| Crystal | System | Method | Remark | Result |
|---|---|---|---|---|
| α-quartz SiO2(0001) with 9.7 geminal silanols per nm² | reaction O-H* + SiH3(NiPr2) → O-SiH3* + HNiPr2 (first ligand exchange), A = 1.44 nm² per surface cell | rev-vdW-DF2//r2SCAN+rVV10 | r2SCAN+rVV10 missed its lab check on barriers; the saddle covers only part of the step | activation energy from the adsorbed state 0.16 eV; apparent activation energy (TS relative to the separated reactants) -0.45 eV; energy barrier of the reverse surface reaction, from adsorbed products 0.32 eV; overall kinetic barrier for reaction and desorption (largest cumulative climb between any state and a later one) 0.23 eV |
| θ-TaN(0001) capped by a complete NH layer in place of the next N plane | reaction N-TaCl4* + NH2 → N-TaCl3(NH2)* + Cl (ligand's substitution by a radical; following N-H* + TaCl5 → N-TaCl4* + HCl; the grafted Ta is bonded to one N of the surface), A = 0.89 nm² per surface cell | RPBE//r2SCAN+rVV10 | not checked against measurements; its electronic state is in doubt | activation energy from the adsorbed state 0.44 eV; apparent activation energy (TS relative to the separated reactants) -0.30 eV; energy barrier of the reverse surface reaction, from adsorbed products 0.94 eV; overall kinetic barrier for reaction and desorption (largest cumulative climb between any state and a later one) 1.62 eV |
| CuCl(110) facet | ligand transfer Cl* + Htfac → tfac* + HCl (tfac = trifluoroacetylacetonate), which hands tfac to a top Cu atom (originally bonded to 3 Cl), surface area of 1.60 nm² per cell | RPBE//r2SCAN+rVV10 | r2SCAN+rVV10 missed its lab check on barriers; no saddle was found; the whole slab distorted, so it may not be the real surface | activation energy from the adsorbed state 1.43 eV |
| a-SiO2 with OH:Si = 1:6 (Si36O75H6 cell) | reaction Si-OH + HBr → Si-Br + H2O of one molecule with one Si-OH bond, local environment of one typical 1.61 Å bond: 4 O around the attacked Si, 1 H and 1 Si on the leaving O, whose remaining bond makes 121° with that bond | r2SCAN+rVV10 | barely checked against measurements; the glass is a bond-switching model; probably about 0.2 eV too low, to judge by coupled cluster on molecules; the highest of 2 saddles; a higher saddle may lie on the way | energy barrier relative to the most stable pre-reaction complex at the bond 1.41 eV |
| β-Si3N4(10-10) slab capped with 4.5 NH2/nm² and 4.5 NH/nm² | etch step (*N)3Si(OH) + H2O(g) → (*N)2Si(OH)2 + *NH (H2O breaking the Si-N back bond, with a neighbouring group of the surface as the proton's relay), simulation cell of 1.32 nm² | RPBE//r2SCAN+rVV10 | r2SCAN+rVV10 missed its lab check on barriers | activation energy from the adsorbed state 2.77 eV; E(TS) − E(separated reactants) 2.56 eV; reverse activation energy 2.32 eV |
| otherwise clean InP(110) surface | reaction Al(CH3)2* → AlCH3* + CH3* (decomposition of an adsorbed fragment; the group's CH3 moves to a surface In atom that is bonded to its site, and its Al atom bonds to a surface P atom that is two bonds from its site) at two bonded surface atoms (In-CH3 and P-Al(CH3)2), A = 1.47 nm² per surface cell | HSE06-D3(BJ)//r2SCAN+rVV10 | r2SCAN+rVV10 missed its lab check on barriers; the surface rearranged as it relaxed | activation barrier from the start of the path 0.73 eV; reverse activation energy 0.34 eV |
| unpassivated clean In0.25Ga0.75N(10-10) surface | reaction Ga(CH3)3(g) → Ga(CH3)2* + CH3* (dissociative adsorption; Ga(CH3)2 goes to the N atom and CH3 to the Ga atom) at two bonded surface atoms (bare Ga and bare N), A = 1.39 nm² per surface cell | HSE06-D3(BJ)//r2SCAN+rVV10 | r2SCAN+rVV10 missed its lab check on barriers; a barrierless path may exist; one random arrangement of the alloy; the saddle may be that of another motion | activation energy from the adsorbed state 0.03 eV; apparent activation energy (TS relative to the separated reactants) -1.90 eV; reverse activation energy 0.78 eV |
| otherwise adsorbate-free Si0.5Ge0.5(001) 2×1 surface, epitaxially strained to Si (−2.0%) | reaction Ge2H5* → GeH2* + GeH3* (decomposition of an adsorbed fragment; the group's GeH3 moves to a surface Si atom that is three or more bonds from its site, and its Ge atom bonds to a surface Ge atom that is two bonds from its site) at the two atoms of one dimer (Si-Ge2H5 and Si-H), A = 2.36 nm² per surface cell | RPBE//r2SCAN+rVV10 | r2SCAN+rVV10 missed its lab check on barriers; a bare dimer is flat rather than buckled in some state; a state with two lone dangling bonds may have a lower, spin-polarized form; one random arrangement of the alloy; other bonds change too; the forward barrier counts from a state in which a bond has already changed; the surface rearranged as it relaxed | activation barrier from the start of the path 1.44 eV; reverse activation energy from an intermediate 0.57 eV |
| Si(110), with one H on each top Si atom | etch step (*Si)(*SiH)2Si(OCH3) + HF(g) → (*Si)(*SiH)SiF(OCH3) + *SiH2 (HF breaking the Si-Si chain bond), 1.25 nm² cell | HSE06-D3(BJ)//r2SCAN+rVV10 with a ωB97M-V cluster correction | r2SCAN+rVV10 missed its lab check on barriers | activation energy from the adsorbed state 1.98 eV; E(TS) − E(separated reactants) 1.69 eV; reverse activation energy 2.01 eV |
| H-covered (111) surface of diamond | reaction Cl(g) + H* → HCl(g) (abstraction by a radical) at a surface C atom, A = 0.88 nm² per surface cell | RPBE//r2SCAN+rVV10 | r2SCAN+rVV10 missed its lab check on barriers; no saddle was found | activation energy from the adsorbed state 0.80 eV |
| bare Pt(111) | etch step CF4(g) → CF3 (on 1 Pt) + F (on 1 Pt) (CF4 breaking its C-F bond), 1.07 nm² cell | rev-vdW-DF2//r2SCAN+rVV10 | not checked against measurements; its electronic state is in doubt | activation energy from the adsorbed state 2.52 eV; energy of the transition state relative to the isolated reactants 2.37 eV; reverse activation energy 2.00 eV; E_a,overall (largest rise from any state to a later one) 2.52 eV |
| H-terminated Ge(111) (one H per surface Ge atom) | etch step (*Ge)GeH2F → *GeH + GeHF(g) (GeHF leaving), simulation cell of 1.25 nm² | HSE06-D3(BJ)//r2SCAN+rVV10 with a CCSD(T) cluster correction | r2SCAN+rVV10 missed its lab check on barriers | forward barrier height ΔE‡ 1.82 eV; overall barrier height (greatest energy of any state above any preceding one, desorption steps included) 1.82 eV |
| bare wurtzite ZnO(10-10) | reaction ZrCl4 → ZrCl3* + Cl* (dissociative adsorption), in-plane supercell area of 1.34 nm² | HSE06-D3(BJ)//r2SCAN+rVV10 | r2SCAN+rVV10 missed its lab check on barriers | activation energy from the adsorbed state 0.42 eV; ΔE‡ relative to separated reactants -3.94 eV; reverse activation energy 0.07 eV |
| bare rutile TiO2(110) | etch step SF6(g) → F (on 1 Ti) + SF5 (on 1 O) (SF6 breaking its S-F bond), 1.15 nm² cell | RPBE//r2SCAN+rVV10 | not checked against measurements; its electronic state is in doubt; sensitive to the slab's thickness; the saddle may be that of another motion | activation energy from the adsorbed state 1.20 eV; energy of the transition state relative to the isolated reactants 1.55 eV; reverse activation energy 1.99 eV; E_a,overall (largest rise from any state to a later one) 1.55 eV |
| hydroxylated monoclinic HfO2(-111), with 2.3 terminal OH and 2.3 bridging OH per nm² | reaction O-H* + SiBr4 → O-SiBr3* + HBr (first ligand exchange), 1.31 nm² cell | r2SCAN+rVV10 | this method missed its lab check on barriers; a higher saddle may lie on the way; a lower path may exist | activation energy from the adsorbed state 1.39 eV; ΔE‡ relative to separated reactants -0.30 eV; reverse energy barrier from the product state before desorption 0.65 eV; overall kinetic barrier (largest E_later − E_earlier over all pairs of states, counting desorption) 1.39 eV |
| amorphous Ta2O5 with 4.7 OH/nm² | reaction O-H* + O-HfCl3* → (O)2HfCl2* + HCl (later ligand exchange; following O-H* + HfCl4 → O-HfCl3* + HCl; the grafted Hf is bonded to two O and one OH of the surface), A = 1.27 nm² per surface cell | HSE06-D3(BJ)//r2SCAN+rVV10 | r2SCAN+rVV10 missed its lab check on barriers; may be largely strain; one patch of a glass that a learned potential made | E_act 1.01 eV; reverse activation energy from an intermediate 0.23 eV; overall kinetic barrier for reaction and desorption (largest cumulative climb between any state and a later one) 1.13 eV |
| α-Al2O3(0001) hydroxylated to 15.3 bridging OH/nm² | reaction O-H* + Si3H8 → O-SiH2(SiH3)* + SiH4 (first ligand exchange), in-plane supercell area of 1.37 nm² | RPBE//r2SCAN+rVV10 | r2SCAN+rVV10 missed its lab check on barriers | activation energy from the adsorbed state 1.94 eV; ΔE‡ relative to separated reactants 2.32 eV; reverse energy barrier from the product state before desorption 0.96 eV; overall kinetic barrier (largest E_later − E_earlier over all pairs of states, counting desorption) 2.32 eV |
| GaF3(01-12) carrying one additional GaF3 formula unit | ligand transfer F* + Hhfac → hfac* + HF, which hands hfac to the added Ga atom (originally bonded to 6 F), surface area of 2.01 nm² per cell | HSE06-D3(BJ)//r2SCAN+rVV10 | r2SCAN+rVV10 missed its lab check on barriers; a bond has opened before the start, over an unknown barrier; a lower path may exist; a surface atom is also pulled from its site; the barrier may be largely the molecule's release from another site | activation energy from the adsorbed state 0.58 eV; energy of the transition state relative to the isolated reactants -0.10 eV; transition-state energy relative to the adsorbed products 0.66 eV |
| Ge(001)-(2×1)-H surface | reaction Si2H6(g) + H* → SiH3* + SiH4(g) (exchange with a surface group; the molecule's Si atom gives one of its own H atoms to the leaving group, and takes the surface's) at a surface Sn atom next to Ge, A = 2.56 nm² per surface cell | ωB97M-V//r2SCAN+rVV10 with a CCSD(T) cluster correction | not checked against measurements | activation energy from the adsorbed state 2.01 eV; apparent activation energy (TS relative to the separated reactants) 1.55 eV; energy barrier of the reverse surface reaction, from adsorbed products 2.30 eV; overall kinetic barrier for reaction and desorption (largest cumulative climb between any state and a later one) 2.01 eV |
| amorphous GeSe | reaction Ge-Se + HF → Ge-F + H-Se of one molecule with one Ge-Se bond, at one 2.37 Å bond picked as typical, with the attacked Ge bonded to 2 Se and 2 Ge, and the leaving Se to 2 Ge at an angle of 107° to the bond | PBE0-D3(BJ) on r2SCAN+rVV10 geometries | barely checked against measurements; a learned potential made the glass; other bonds change too; probably about 0.2 eV too low, to judge by coupled cluster on molecules | energy barrier relative to the most stable pre-reaction complex at the bond 0.92 eV |
| β-ZrF4(100) | ligand transfer F* + Al(CH3)3 → CH3* + AlF(CH3)2, which hands CH3 to a top Zr atom (originally bonded to 6 F; already with 1 CH3 in place of as many F), 1.54 nm² cell | r2SCAN+rVV10 | this method missed its lab check on barriers; a lower path may exist | activation energy from the adsorbed state 0.53 eV; energy of the transition state relative to the isolated reactants -0.63 eV; transition-state energy relative to the adsorbed products 0.13 eV |
| uncovered InAs(110) surface | reaction H2S → SH* + H* (dissociative adsorption), A = 1.57 nm² per surface cell | ωB97M-V//r2SCAN+rVV10 | r2SCAN+rVV10 missed its lab check on barriers | activation energy from the adsorbed state 0.95 eV; apparent activation energy (TS relative to the separated reactants) 0.22 eV; reverse activation energy from an intermediate 0.46 eV |
| otherwise clean InN(10-10) surface | reaction Ga(C2H5)3(g) + NH2* → NH(Ga(C2H5)2)* + C2H6(g) (exchange with a surface group; the two bonds swap partners) at a surface In atom, next to an H-covered N atom, in-plane cell area 1.61 nm² | rev-vdW-DF2//r2SCAN+rVV10 | not checked against measurements; a higher saddle may lie on the way; other bonds change too; the surface rearranged as it relaxed | activation energy referenced to an intermediate 2.58 eV; apparent activation energy (TS relative to the separated reactants) 0.15 eV; reverse activation energy from an intermediate 1.71 eV; overall kinetic barrier for reaction and desorption (largest cumulative climb between any state and a later one) 2.58 eV |
| amorphous Si4O5N2 | reaction Si-O + H2 → Si-H + H-O of one molecule with one Si-O bond, at the bond with the lowest transition state found | r2SCAN+rVV10 | barely checked against measurements; a learned potential made the glass; probably about 0.2 eV too low, to judge by coupled cluster on molecules | energy barrier relative to the most stable pre-reaction complex at the bond 0.82 eV |
| AlN(10-10) surface passivated with one fluorine atom on every top-layer aluminum and one hydrogen atom on every top-layer nitrogen | etch step *Al + *NH2 + HCl(g) → *Al-Cl + NH3(g) (HCl turning NH2 into NH3; once the site has reacted with 1 HCl), simulation cell of 0.93 nm² | RPBE//r2SCAN+rVV10 | not checked against measurements; a higher saddle may lie on the way; includes the relief of any strain from the step before; the saddle covers only a later part of the step | activation energy from the adsorbed state 2.59 eV; E(TS) − E(separated reactants) 2.66 eV |
| unpassivated clean GaN(10-10) surface | reaction N2H4(g) → N2H3* + H* (dissociative adsorption; N2H3 goes to the Ga atom and H to the N atom) at two top atoms that face each other across a trough (bare Ga and bare N), A = 1.32 nm² per surface cell | HSE06-D3(BJ)//r2SCAN+rVV10 | r2SCAN+rVV10 missed its lab check on barriers | activation energy from the adsorbed state 0.16 eV; apparent activation energy (TS relative to the separated reactants) -1.94 eV; reverse activation energy 0.65 eV |
| H-terminated Ge0.875Sn0.125(001)-(2×1) apart from the reaction site, pseudomorphically strained to Ge (−1.9%) | reaction Si2H6(g) → SiH3* + SiH3* (dissociative adsorption) at the two atoms of one dimer (bare Ge and bare Ge), A = 2.56 nm² per surface cell | HSE06-D3(BJ)//r2SCAN+rVV10 | r2SCAN+rVV10 missed its lab check on barriers; one random arrangement of the alloy | activation energy from the adsorbed state 0.33 eV; apparent activation energy (TS relative to the separated reactants) -0.28 eV; reverse activation energy 1.93 eV; E_a,overall (largest energy increase from any state to a later one) 0.33 eV |
| amorphous Si2N2O with NH2, OH and NH surface densities of 1.7, 3.4 and 3.4 nm⁻², respectively | etch step (*O)Si(OH)3 + H2O(g) → *OH + Si(OH)4(g) (H2O breaking the last Si-O back bond; once the site has reacted with 2 H2O), Si site with initial Si-O bond lengths of 1.62, 1.62, 1.63 and 1.63 Å, cleavage of the 1.62 Å bond, 1.18 nm² surface cell | HSE06-D3(BJ)//r2SCAN+rVV10 | r2SCAN+rVV10 missed its lab check on barriers; its edge-sharing tetrahedra may be unusually reactive; one patch of a glass that a learned potential made; one site of one small amorphous model; the surface is metastable, as it has a lower form | activation energy from the adsorbed state 1.57 eV; E(TS) − E(separated reactants) 1.03 eV; backward activation energy E_a,b (adsorbed products as reference) 1.17 eV |
| 4H-SiC(0001):H, one H atom per outermost Si | reaction Si-H* + WF6 → Si-WF5* + HF (ligand exchange on a hydrogen-ended surface), in-plane supercell area of 0.98 nm² | RPBE//r2SCAN+rVV10 | not checked against measurements; a lower path may exist; on the hexagonally stacked one of this polytype's two terraces | activation energy from the adsorbed state 3.55 eV; ΔE‡ relative to separated reactants 3.66 eV; reverse energy barrier from the product state before desorption 0.25 eV; overall kinetic barrier (largest E_later − E_earlier over all pairs of states, counting desorption) 3.66 eV |
| hydroxylated hexagonal La2O3(0001) surface with 10.0 OH/nm² | reaction O-Zr(C5H5)(NMe2)2* + H2O → O-Zr(C5H5)(NMe2)(OH)* + HNMe2 (co-reactant's ligand exchange; following O-H* + ZrCp(NMe2)3 → O-Zr(C5H5)(NMe2)2* + HNMe2; the grafted Zr is bonded to one O and one OH of the surface), A = 1.20 nm² per surface cell | ωB97M-V//r2SCAN+rVV10 | r2SCAN+rVV10 missed its lab check on barriers; the barrier may be largely the molecule's release from another site | activation energy from the adsorbed state 0.47 eV; apparent activation energy (TS relative to the separated reactants) -0.31 eV; energy barrier of the reverse surface reaction, from adsorbed products 0.83 eV |
| pristine amorphous InGaZnO4 | reaction ZnEt2 → ZnEt* + Et* (dissociative adsorption), in-plane supercell area of 1.16 nm² | r2SCAN+rVV10 | this method missed its lab check on barriers; no saddle was found; one patch of a glass that a learned potential made; the barrier from the intact adsorbed state is unknown | E_a from the initial state of the path 0.00 eV |
| bare (100) facet of MgO | ligand transfer O* + SOBr2 → O-SOBr* + Br*, which hands Br to a top Mg atom (originally bonded to 5 O), surface area of 1.41 nm² per cell | rev-vdW-DF2//r2SCAN+rVV10 | not checked against measurements; the ligand ends on another atom | activation energy from the adsorbed state 0.62 eV; energy of the transition state relative to the isolated reactants -0.53 eV; reverse barrier (from the adsorbed state) 0.93 eV |